At the HSE06 level, an O vacancy near the interface of amorphous ZrO2 on amorphous Al2O3 (0.1 Å into the amorphous Al2O3 from interface 1, at a site bonded to 2 Al + 1 Zr) (remark: one site in one model; this method missed its lab check) shows an isotropic Zr-91 hyperfine coupling constant of the atom with the largest spin density, charge state -1 of -50.5 MHz.